Calculated properties

At the ωB97M-V//ωB97X-D3(BJ) level, the exchange reaction Co(CH2CHCH2)(CO)3(g) + BH3(g) → CoH(CO)3(g) + BH2CH2CHCH2(g) shows a quantum tunnelling correction factor at 100 °C from the Eckart model for the highest transition state of 1, a quantum tunnelling correction factor at 200 °C from the Eckart model for the highest transition state of 1, a quantum tunnelling correction factor at 300 °C from the Eckart model for the highest transition state of 1 and a quantum tunnelling correction factor at 400 °C from the Eckart model for the highest transition state of 1.
According to ωB97M-V//ωB97X-D3(BJ), the gas-phase protolysis B(CH3)3 + HCOOH → B(CH3)2(OCHO) + CH4 has a quantum tunnelling correction factor at 100 °C from the Eckart model for the highest transition state of 2.9, a quantum tunnelling correction factor at 200 °C from the Eckart model for the highest transition state of 1.9, a quantum tunnelling correction factor at 300 °C from the Eckart model for the highest transition state of 1.5 and a quantum tunnelling correction factor at 400 °C from the Eckart model for the highest transition state of 1.4.